Na4TaN3 [#73] by r²SCAN → D_calc 4.46 g/cm^3, decomposition energy (negative if stable) -42 meV per atom, E_coh 3.96 eV atom⁻¹